Computed values

Within DFT (r2SCAN), tetragonal CaPt2InGe [P4/nmm] is found to have an unscreened Drude plasma frequency ħω_p of 5.14 eV, a lowest of the three principal unscreened plasma energies of 4.47 eV, a lowest plasmon excitation energy of 13.36 eV, a negative of the ratio of the real to the imaginary part of the permittivity at 633 nm of 0.77, an absorptance averaged over the solar spectrum in the opaque limit of 35 % and a visible transmittance T_vis at a film thickness of 10 nm of 42 %.

Within DFT (r2SCAN), tetragonal ScZrZnAl [P4mm] is found to have an unscreened Drude plasma frequency ħω_p of 2.25 eV, a lowest of the three principal unscreened plasma energies of 1.83 eV, a lowest plasmon excitation energy of 14.92 eV, an absorptance averaged over the solar spectrum in the opaque limit of 44 %, a visible transmittance T_vis at a film thickness of 10 nm of 18 % and a bandwidth of hyperbolic dispersion of 0.00 eV.

RhPd2Al3 [P4/mmm] was studied in DFT (r2SCAN), where its unscreened Drude plasma frequency ħω_p equals 6.26 eV, its lowest plasmon excitation energy equals 18.98 eV, its negative of the ratio of the real to the imaginary part of the permittivity at 633 nm equals 1.1, its absorptance averaged over the solar spectrum in the opaque limit equals 34 %, its visible transmittance T_vis at a film thickness of 10 nm equals 55 % and its bandwidth of hyperbolic dispersion equals 0.00 eV.

tetragonal MoRhPd [I4mm] was studied in DFT (r2SCAN), where its unscreened Drude plasma frequency ħω_p equals 6.46 eV, its lowest of the three principal unscreened plasma energies equals 4.61 eV, its lowest plasmon excitation energy equals 9.96 eV, its negative of the ratio of the real to the imaginary part of the permittivity at 633 nm equals 0.36, its absorptance averaged over the solar spectrum in the opaque limit equals 28 % and its visible transmittance T_vis at a film thickness of 10 nm equals 12 %.

Within r2SCAN+rVV10, Y4SiAsTe2 [P2/m] is found to have an unscreened Drude plasma frequency ħω_p of 3.47 eV, a lowest of the three principal unscreened plasma energies of 3.06 eV, a lowest plasmon excitation energy of 0.98 eV, a width of the transparency window above the plasmon of 0.02 eV, an absorptance averaged over the solar spectrum in the opaque limit of 63 % and a visible transmittance T_vis at a film thickness of 10 nm of 44 %.

trigonal NbVC [P3m1] was studied in DFT (r2SCAN), where its unscreened Drude plasma frequency ħω_p equals 2.82 eV, its lowest of the three principal unscreened plasma energies equals 2.73 eV, its absorptance averaged over the solar spectrum in the opaque limit equals 43 %, its visible transmittance T_vis at a film thickness of 10 nm equals 17 % and its interband ε2 averaged over 800–2500 nm equals 41.

tetragonal Au5AlBi [P4/mmm] was studied in DFT (r2SCAN), where its unscreened Drude plasma frequency ħω_p equals 6.38 eV, its lowest of the three principal unscreened plasma energies equals 5.80 eV, its negative of the ratio of the real to the imaginary part of the permittivity at 633 nm equals 1.4, its absorptance averaged over the solar spectrum in the opaque limit equals 22 %, its visible transmittance T_vis at a film thickness of 10 nm equals 30 % and its bandwidth of hyperbolic dispersion equals 0.00 eV.

thiospinel CuTi2S4 was studied in DFT (r2SCAN), where its unscreened Drude plasma frequency ħω_p equals 2.34 eV, its absorptance averaged over the solar spectrum in the opaque limit equals 63 %, its visible transmittance T_vis at a film thickness of 10 nm equals 37 % and its interband ε2 averaged over 800–2500 nm equals 8.9.

tetragonal La4Mg3 [I4/mmm] was studied in DFT (r2SCAN), where its unscreened Drude plasma frequency ħω_p equals 4.27 eV, its lowest of the three principal unscreened plasma energies equals 3.71 eV, its lowest plasmon excitation energy equals 10.45 eV, its negative of the ratio of the real to the imaginary part of the permittivity at 633 nm equals 0.67, its absorptance averaged over the solar spectrum in the opaque limit equals 30 % and its visible transmittance T_vis at a film thickness of 10 nm equals 24 %.

Sr2CuGa3Sn4 [P-4m2] was studied in DFT (r2SCAN), where its unscreened Drude plasma frequency ħω_p equals 5.12 eV, its lowest of the three principal unscreened plasma energies equals 1.71 eV, its lowest plasmon excitation energy equals 12.40 eV, its absorptance averaged over the solar spectrum in the opaque limit equals 38 %, its visible transmittance T_vis at a film thickness of 10 nm equals 18 % and its bandwidth of hyperbolic dispersion equals 0.30 eV.

Ca2PdBi2 [C2/m] was studied in r2SCAN+rVV10, where its unscreened Drude plasma frequency ħω_p equals 3.08 eV, its lowest of the three principal unscreened plasma energies equals 2.01 eV, its lowest plasmon excitation energy equals 11.05 eV, its absorptance averaged over the solar spectrum in the opaque limit equals 52 %, its visible transmittance T_vis at a film thickness of 10 nm equals 44 % and its bandwidth of hyperbolic dispersion equals 0.00 eV.

tetragonal Ru2GaP [P4/mmm] was studied in DFT (r2SCAN), where its unscreened Drude plasma frequency ħω_p equals 6.21 eV, its lowest of the three principal unscreened plasma energies equals 5.19 eV, its lowest plasmon excitation energy equals 22.13 eV, its absorptance averaged over the solar spectrum in the opaque limit equals 45 %, its visible transmittance T_vis at a film thickness of 10 nm equals 21 % and its bandwidth of hyperbolic dispersion equals 0.00 eV.

cubic Zr7Ta [Fm-3m] was studied in DFT (r2SCAN), where its unscreened Drude plasma frequency ħω_p equals 6.36 eV, its lowest plasmon excitation energy equals 8.24 eV, its negative of the ratio of the real to the imaginary part of the permittivity at 633 nm equals 0.36, its absorptance averaged over the solar spectrum in the opaque limit equals 36 %, its visible transmittance T_vis at a film thickness of 10 nm equals 25 % and its interband ε2 averaged over 800–2500 nm equals 28.

Within DFT (r2SCAN), Y5CSe4 [I4/mmm] is found to have an unscreened Drude plasma frequency ħω_p of 3.97 eV, a lowest of the three principal unscreened plasma energies of 1.85 eV, a lowest plasmon excitation energy of 16.89 eV, an absorptance averaged over the solar spectrum in the opaque limit of 56 %, a visible transmittance T_vis at a film thickness of 10 nm of 58 % and a bandwidth of hyperbolic dispersion of 0.58 eV.

Within DFT (r2SCAN), Ba3Ag2Sn7 [Cmmm] is found to have an unscreened Drude plasma frequency ħω_p of 3.27 eV, a lowest of the three principal unscreened plasma energies of 2.07 eV, a lowest plasmon excitation energy of 11.22 eV, a negative of the ratio of the real to the imaginary part of the permittivity at 633 nm of 0.35, an absorptance averaged over the solar spectrum in the opaque limit of 36 % and a visible transmittance T_vis at a film thickness of 10 nm of 29 %.

Within DFT (r2SCAN), orthorhombic LaGeSi [Immm] is found to have an unscreened Drude plasma frequency ħω_p of 4.78 eV, a lowest of the three principal unscreened plasma energies of 3.32 eV, a lowest plasmon excitation energy of 13.75 eV, a negative of the ratio of the real to the imaginary part of the permittivity at 633 nm of 0.24, an absorptance averaged over the solar spectrum in the opaque limit of 41 % and a visible transmittance T_vis at a film thickness of 10 nm of 27 %.

V2RuB2 [Cmmm] was studied in DFT (r2SCAN), where its unscreened Drude plasma frequency ħω_p equals 5.13 eV, its lowest of the three principal unscreened plasma energies equals 4.50 eV, its absorptance averaged over the solar spectrum in the opaque limit equals 40 %, its visible transmittance T_vis at a film thickness of 10 nm equals 16 %, its bandwidth of hyperbolic dispersion equals 0.00 eV and its interband ε2 averaged over 800–2500 nm equals 36.

Within DFT (r2SCAN), L21 Ni2TiGa is found to have an unscreened Drude plasma frequency ħω_p of 4.02 eV, a lowest plasmon excitation energy of 16.02 eV, an absorptance averaged over the solar spectrum in the opaque limit of 48 %, a visible transmittance T_vis at a film thickness of 10 nm of 21 % and an interband ε2 averaged over 800–2500 nm of 25.

Within DFT (r2SCAN), Ti2PdAu [P4/mmm] is found to have an unscreened Drude plasma frequency ħω_p of 4.93 eV, a lowest of the three principal unscreened plasma energies of 4.81 eV, a lowest plasmon excitation energy of 11.21 eV, a negative of the ratio of the real to the imaginary part of the permittivity at 633 nm of 0.27, an absorptance averaged over the solar spectrum in the opaque limit of 38 % and a visible transmittance T_vis at a film thickness of 10 nm of 30 %.

orthorhombic Zr8Ni3Au [C222] was studied in DFT (r2SCAN), where its unscreened Drude plasma frequency ħω_p equals 2.53 eV, its lowest of the three principal unscreened plasma energies equals 2.31 eV, its lowest plasmon excitation energy equals 15.62 eV, its negative of the ratio of the real to the imaginary part of the permittivity at 633 nm equals 0.44, its absorptance averaged over the solar spectrum in the opaque limit equals 34 % and its visible transmittance T_vis at a film thickness of 10 nm equals 23 %.

Within DFT (r2SCAN), orthorhombic Ti4AgN2 [Cmcm] is found to have an unscreened Drude plasma frequency ħω_p of 2.75 eV, a lowest of the three principal unscreened plasma energies of 2.29 eV, a lowest plasmon excitation energy of 4.37 eV, a width of the transparency window above the plasmon of 0.00 eV, a negative of the ratio of the real to the imaginary part of the permittivity at 633 nm of 0.02 and an absorptance averaged over the solar spectrum in the opaque limit of 44 %.

Within DFT (r2SCAN), tetragonal V2CrMn3 [P4/mmm] is found to have an unscreened Drude plasma frequency ħω_p of 4.61 eV, a lowest plasmon excitation energy of 15.32 eV, an absorptance averaged over the solar spectrum in the opaque limit of 47 %, a visible transmittance T_vis at a film thickness of 10 nm of 27 %, a bandwidth of hyperbolic dispersion of 0.00 eV and an interband ε2 averaged over 800–2500 nm of 17.

Within DFT (r2SCAN), LaAuZn2Ge [I4mm] is found to have an unscreened Drude plasma frequency ħω_p of 4.72 eV, a lowest of the three principal unscreened plasma energies of 4.51 eV, a lowest plasmon excitation energy of 12.62 eV, an absorptance averaged over the solar spectrum in the opaque limit of 44 %, a visible transmittance T_vis at a film thickness of 10 nm of 21 % and a bandwidth of hyperbolic dispersion of 0.00 eV.

rhombohedral CaMgAu4Zn2 [R-3m] was studied in DFT (r2SCAN), where its unscreened Drude plasma frequency ħω_p equals 6.59 eV, its lowest of the three principal unscreened plasma energies equals 4.88 eV, its lowest plasmon excitation energy equals 10.66 eV, its negative of the ratio of the real to the imaginary part of the permittivity at 633 nm equals 1.8, its absorptance averaged over the solar spectrum in the opaque limit equals 22 % and its visible transmittance T_vis at a film thickness of 10 nm equals 36 %.

Within DFT (r2SCAN), monoclinic Sc2Zr3Si4 [P21/c] is found to have an unscreened Drude plasma frequency ħω_p of 2.32 eV, a lowest plasmon excitation energy of 16.85 eV, an absorptance averaged over the solar spectrum in the opaque limit of 50 %, a visible transmittance T_vis at a film thickness of 10 nm of 29 %, a bandwidth of hyperbolic dispersion of 0.00 eV and an interband ε2 averaged over 800–2500 nm of 30.

Sr4Zn2AlSi5 [P-6m2] was studied in DFT (r2SCAN), where its unscreened Drude plasma frequency ħω_p equals 3.78 eV, its lowest of the three principal unscreened plasma energies equals 0.31 eV, its lowest plasmon excitation energy equals 12.61 eV, its absorptance averaged over the solar spectrum in the opaque limit equals 55 %, its visible transmittance T_vis at a film thickness of 10 nm equals 43 % and its bandwidth of hyperbolic dispersion equals 0.61 eV.

orthorhombic AgZn6Ga2 [Immm] was studied in DFT (r2SCAN), where its unscreened Drude plasma frequency ħω_p equals 6.57 eV, its lowest of the three principal unscreened plasma energies equals 5.93 eV, its lowest plasmon excitation energy equals 12.86 eV, its negative of the ratio of the real to the imaginary part of the permittivity at 633 nm equals 0.32, its absorptance averaged over the solar spectrum in the opaque limit equals 27 % and its visible transmittance T_vis at a film thickness of 10 nm equals 10 %.

Within DFT (r2SCAN), tetragonal WCoRu2 [P4/mmm] is found to have an unscreened Drude plasma frequency ħω_p of 5.05 eV, a lowest of the three principal unscreened plasma energies of 4.44 eV, a lowest plasmon excitation energy of 10.60 eV, a negative of the ratio of the real to the imaginary part of the permittivity at 633 nm of 0.09, an absorptance averaged over the solar spectrum in the opaque limit of 31 % and a visible transmittance T_vis at a film thickness of 10 nm of 8 %.

Within DFT (r2SCAN), monoclinic YMg5Pt6 [P2/m] is found to have an unscreened Drude plasma frequency ħω_p of 5.70 eV, a lowest of the three principal unscreened plasma energies of 4.66 eV, a lowest plasmon excitation energy of 15.51 eV, a negative of the ratio of the real to the imaginary part of the permittivity at 633 nm of 0.52, an absorptance averaged over the solar spectrum in the opaque limit of 32 % and a visible transmittance T_vis at a film thickness of 10 nm of 26 %.

Within DFT (r2SCAN), tetragonal SrLa2Mg [P4mm] is found to have an unscreened Drude plasma frequency ħω_p of 2.71 eV, a lowest plasmon excitation energy of 9.37 eV, a negative of the ratio of the real to the imaginary part of the permittivity at 633 nm of 0.63, an absorptance averaged over the solar spectrum in the opaque limit of 34 %, a visible transmittance T_vis at a film thickness of 10 nm of 31 % and a bandwidth of hyperbolic dispersion of 0.00 eV.

cubic Nb6RuAu [Pm-3] was studied in DFT (r2SCAN), where its unscreened Drude plasma frequency ħω_p equals 3.12 eV, its negative of the ratio of the real to the imaginary part of the permittivity at 633 nm equals 0.29, its absorptance averaged over the solar spectrum in the opaque limit equals 32 %, its visible transmittance T_vis at a film thickness of 10 nm equals 12 % and its interband ε2 averaged over 800–2500 nm equals 71.

orthorhombic CaLaNiRh [Amm2] was studied in DFT (r2SCAN), where its unscreened Drude plasma frequency ħω_p equals 1.87 eV, its lowest of the three principal unscreened plasma energies equals 1.52 eV, its lowest plasmon excitation energy equals 9.39 eV, its absorptance averaged over the solar spectrum in the opaque limit equals 44 %, its visible transmittance T_vis at a film thickness of 10 nm equals 23 % and its bandwidth of hyperbolic dispersion equals 0.00 eV.